* 2H-MoSe2 (P63/mmc) with Re on 4.17% of the Mo sites (6.7×10²⁰ cm⁻³), bulk layered crystal, periodic array of neutral dopants, at the undoped r2SCAN+rVV10 lattice, no spin-orbit coupling: TASK on r2SCAN+rVV10 geometries (remark: the same calculation in HSE06 missed its lab check) m*_opt (undoped host, rigid bands, same electron concentration) 0.755 m0, unscreened Drude plasma frequency of the pure host with equivalent rigid-band electron doping 1.11 eV